{"compound": "Gd2ReO5", "space_group": "I4/m", "method": "r²SCAN", "density [g/cm3]": 8.89, "cohesive energy E_c [eV atom⁻¹]": 6.74}
{"compound": "NaGd2BS5", "space_group": "I4/mcm", "method": "PBE", "density [g/cm3]": 4.68, "energy relative to the most stable decomposition products [meV atom⁻¹]": 117, "cohesive energy E_c [eV atom⁻¹]": 4.74}
{"compound": "TaHfLuO6", "space_group": "#7", "method": "r²SCAN", "density [g/cm3]": 9.91, "cohesive energy E_c [eV atom⁻¹]": 7.54}
{"compound": "Ni6Nb7 mu phase", "method": "PBE", "density [g/cm3]": 8.78, "energy relative to the most stable decomposition products [meV atom⁻¹]": -10, "cohesive energy E_c [eV atom⁻¹]": 6.18, "electronic DOS g(E_F) [per eV per atom]": 1.10}